Simulation summary

With r2SCAN+rVV10, we obtain for Hf(NEt2)4 adsorbed on bare Mo(110) (molecularly adsorbed at 0.65 per nm²) a deformation energy of the surface of 0.40 eV, a deformation energy of the adsorbate of 2.35 eV, an interaction energy of the deformed adsorbate and surface of -5.84 eV and a nonlocal dispersion term of the adsorption energy of -1.86 eV.
With r2SCAN+rVV10, we obtain for TiBr4 adsorbed on the α-cristobalite SiO2 (101) surface (4.9 single silanols nm⁻²) (molecularly adsorbed at 0.61 per nm²) a deformation energy of the surface of 0.17 eV, a deformation energy of the adsorbate of 0.44 eV, an interaction energy of the deformed adsorbate and surface of -1.29 eV, a nonlocal dispersion term of the adsorption energy of -0.34 eV, a zero-point energy change on adsorption of 0.01 eV and a highest harmonic wavenumber of the adsorbate of 370 cm-1.
Calculations on InCl3 adsorbate on a fluorinated m-HfO2(-111) slab, 18.3 F atoms/nm² (molecularly adsorbed at 0.76 per nm²) with r2SCAN+rVV10 (remark: partly dissociated, with a bond stretched by over 18%; the surface is metastable, as it has a lower form; a bond of the surface opens) yield a deformation energy of the surface of 1.90 eV, a deformation energy of the adsorbate of 1.20 eV, an interaction energy of the deformed adsorbate and surface of -4.33 eV, a nonlocal dispersion term of the adsorption energy of -0.47 eV, a zero-point energy change on adsorption of 0.03 eV and a highest harmonic wavenumber of the adsorbate of 411 cm-1.
Calculations on atomic O adsorbed on TiN(111), with a full layer of NH in the places of the next N (coverage of 1.08 × 10¹⁴ cm⁻²) with r2SCAN+rVV10 (remark: an idealized termination; a bond of the surface opens) yield a deformation energy of the surface of 3.10 eV, an interaction energy of the deformed adsorbate and surface of -8.20 eV, a nonlocal dispersion term of the adsorption energy of 0.05 eV, a zero-point energy change on adsorption of 0.08 eV and a highest harmonic wavenumber of the adsorbate of 994 cm-1.